DFT results

r2SCAN meta-GGA gives BaSc4O6 (space group Cmcm) an average partial charge on barium by Bader partitioning of 1.47 e, an average partial charge on scandium by Bader partitioning of 1.85 e and an average partial charge on oxygen by Bader partitioning of -1.48 e. r²SCAN+rVV10 gives monoclinic AuGaTe4 (space group C2/m) an average partial charge on gold by Bader partitioning of -0.29 e, an average partial charge on gallium by Bader partitioning of 0.64 e and an average partial charge on tellurium by Bader partitioning of -0.09 e. r2SCAN meta-GGA predicts that MoB2O6 (space group C2) has an average partial charge on molybdenum by Bader partitioning of 2.82 e, an average partial charge on boron by Bader partitioning of 2.45 e and an average partial charge on oxygen by Bader partitioning of -1.29 e. r2SCAN meta-GGA gives orthorhombic Y2Pt8Sb (space group Amm2) an average partial charge on yttrium by Bader partitioning of 1.92 e, an average partial charge on platinum by Bader partitioning of -0.57 e and an average partial charge on antimony by Bader partitioning of 0.69 e. r2SCAN meta-GGA predicts that Cu3Au7 (space group C2/m) has an average partial charge on copper by Bader partitioning of 0.41 e and an average partial charge on gold by Bader partitioning of -0.17 e. r2SCAN meta-GGA gives SrFe3Si2 (space group P63/mmc) an average partial charge on strontium by Bader partitioning of 1.35 e, an average partial charge on iron by Bader partitioning of -0.10 e and an average partial charge on silicon by Bader partitioning of -0.53 e. r²SCAN+rVV10 gives Th6PSe3S2 (space group C2/m) an average partial charge on thorium by Bader partitioning of 1.72 e, an average partial charge on phosphorus by Bader partitioning of -2.10 e, an average partial charge on selenium by Bader partitioning of -1.55 e and an average partial charge on sulfur by Bader partitioning of -1.78 e. r2SCAN meta-GGA gives orthorhombic Hf4AuZn3 (space group Pmm2) an average partial charge on hafnium by Bader partitioning of 1.19 e, an average partial charge on gold by Bader partitioning of -1.76 e and an average partial charge on zinc by Bader partitioning of -1.00 e. r2SCAN meta-GGA predicts that tetragonal Ba3Ag2Zn (space group P4/mmm) has an average partial charge on barium by Bader partitioning of 1.11 e, an average partial charge on silver by Bader partitioning of -1.11 e and an average partial charge on zinc by Bader partitioning of -1.10 e. r2SCAN meta-GGA gives Nb7Ga3 (space group C2/m) an average partial charge on niobium by Bader partitioning of 0.39 e and an average partial charge on gallium by Bader partitioning of -0.91 e. r2SCAN meta-GGA predicts that monoclinic La4RhPt (space group P2_1/m) has an average partial charge on lanthanum by Bader partitioning of 1.00 e, an average partial charge on rhodium by Bader partitioning of -1.93 e and an average partial charge on platinum by Bader partitioning of -2.06 e. r2SCAN meta-GGA gives FeNi12Rh5 (space group Cmmm) an average partial charge on iron by Bader partitioning of 0.63 e, an average partial charge on nickel by Bader partitioning of 0.05 e and an average partial charge on rhodium by Bader partitioning of -0.25 e.